CdI2-type VBr2 in P-3m1, sheet, 4 layers / PET-OMat-S+D3(BJ) (machine-learned potential) (remark: not the ground state) / cleaving energy 0.29 J/m2
GdCuS2 in P21/c / HSE12s / maximum local spin moment 7.037 μB
Sr2AsCl in R-3m, (11-20) surface, 8.9 Å film / DFT (LDA) / EA 2.19 eV
Au₄In₃Sb in Pmm2, point defect Ag(Au) (next to 2 Au, 3 In and 4 Sb), 1 in 16 / SCAN+rVV10 (remark: doubtful: it includes the strain energy of another functional's geometry) / substitutional energy 0.50 eV
Mg6Ga5Al in Immm, neutral Ga vacancy (site 3 of 3), 36-atom cell / DFT (r2SCAN) / electronic density of states near the Fermi level (within about 0.4 eV) 0.339 states/eV per atom
Mo₃VSe₈ in P-6m2, point defect Ga(Mo) (site 2 of 2), 1 in 9 / hybrid DFT (HSE06) / maximum local spin moment 1.279 μB
MgTl₂Cl₄(110) surface in C2/m, 10.8 Å film / vdW-DF-C09 / valence band maximum below the vacuum level 6.02 eV
PdCu₂ in I4/mmm, neutral point defect Cu(Pd), 27-atom cell, Pd-rich / optPBE-vdW (remark: doubtful: it includes the strain energy of another functional's geometry) / E_f 0.39 eV